Task: estimate the r²SCAN result for ZnV2O6 (space group Amm2).
Answer: mean Bader charge (Zn) 1.46 e, mean Bader charge (V) 2.30 e and mean Bader charge (O) -1.01 e

Task: estimate the HSE result for Cs3NaTe2 (space group Ibam).
Answer: computed least direct gap 2.71 eV, computed band gap with spin-orbit coupling 2.49 eV and computed least direct gap with spin-orbit coupling 2.54 eV

Task: estimate the r²SCAN result for Ca8RhAu2 (space group C2/m).
Answer: interband ε2 (0.5 eV) 58, interband ε2 (0.75 eV) 37, interband ε2 (1 eV) 22, interband ε2 (1.25 eV) 18, interband ε2 (1.5 eV) 14 and interband ε2 (2 eV) 10

Q: What does r2SCAN + spin-orbit coupling give for Rb2PdSe16 (space group P-4b2)?
A: The valence spin splitting is 0.00 meV and the conduction spin splitting is 0.00 meV.